SrZn<sub>3</sub>Al<sub>2</sub> in Cmcm was studied in r2SCAN meta-GGA, where its R at λ = 450 nm equals 70 %, its R at λ = 550 nm equals 69 %, its R at λ = 633 nm equals 67 % and its R at λ = 650 nm equals 66 %.